First-principles data

[r²SCAN+rVV10] bare Cu(111), reaction [C2H5O]* + Hf(MeCp)2Me(OMe) → Me* + [C2H5O]Hf(MeCp)2(OMe) (Hf(MeCp)2Me(OMe) = methoxo(methyl)bis(methylcyclopentadienyl)hafnium) at a full inhibitor layer of ethanol (bound by EtOH → C2H5O* + ½ H2; 4.7 per nm²), 1.48 nm² cell (remark: an unconfirmed saddle): Bader charge of the reacting Cu atom at the transition state = 0.25 e, Bader charge of the reacting O atom at the transition state = -1.17 e, Bader charge of the reacting Hf atom at the transition state = 2.34 e, Bader charge of the reacting C atom at the transition state = -0.40 e